Ni2Se [Cmcm, No. 63]; Meep, on r²SCAN; wire-grid extinction ratio at 365 nm: 15.8 dB; wire-grid transmittance at 365 nm: 60 %